Computed values

HSE06 predicts that missing O atom near the interface of amorphous HfO2 with amorphous SiO2 (site in the amorphous HfO2 film, 5.5 Å off interface 1, CN = 3 (Hf)) (remark: one site in one model; this method missed its lab check) has a defect level (+1/0) above E_V of a-HfO2 of 4.35 eV, a conduction band minimum of amorphous HfO2 minus the (+1/0) charge transition level of 1.21 eV, a defect level (+1/0) above E_V of a-SiO2 of 5.09 eV and a conduction band minimum of amorphous SiO2 minus the (+1/0) charge transition level of 2.38 eV.

HISS predicts that missing O atom near the interface of amorphous HfO2 with amorphous Al2O3 (distance to interface 2 = 1.9 Å, in a-Al2O3, nearest neighbors 3 × Al, 1 × Hf) (remark: one site in one model; a metastable level in HSE06; a nearby site is lower; a lower state of another sort isn't counted; not converged with the cell's size; a lower structure may be missing; the same calculation in HSE06 missed its lab check) has a defect level (+2/+1) above E_V of a-HfO2 of 5.10 eV.